Calculated properties

1. TiPtCl6 (space group I4122): r2SCAN+U E_f -1.25 eV atom⁻¹
2. AuCu3Te2 (space group I4132): r2SCAN+rVV10 V/N 19.1 A^3/atom